DFT results

Compound & Space group & Theory & Elastic Debye temperature [K] \\
\hline
Cs2Na2ZrS3Se & P1 & GGA-PBEsol & 126.7 \\
ordered In$_{0.2}$Al$_{0.8}$P$_{0.8}$Sb$_{0.2}$ & R3m & LDA & 403.1 \\